Simulation summary

crystal, symmetry, theory, remark, mixing energy relative to PdSe₂ and PdS₂ in the Pa3̄ structure [meV atom⁻¹]
Pd4SeS7, R3, PBEsol, doubtful: the cell and its end members may not have kept one structure, 10.23
Pd₄Se₅S₃, R3, r2SCAN, doubtful: the cell and its end members may not have kept one structure, 20.07